Within r2SCAN, from the optical spectrum, Li12Zn3Al3Sn2 (space group R3m) is found to have an intraband plasma frequency of 4.55 eV.
Within PBE, from the optical spectrum, Ba1 Cd3 In2 (space group P6/mmm) (wavelength: 633, thickness: 10) is found to have an intraband plasma frequency of 5.28 eV.
Within r2SCAN+rVV10, from the optical spectrum, Ba1 Tl2 (space group P6_3/mmc) is found to have an intraband plasma frequency of 1.83 eV.
Ac1 Hf1 O3 (space group Pm-3m) was studied in r2SCAN, from the optical spectrum, where its intraband plasma frequency equals 4.91 eV.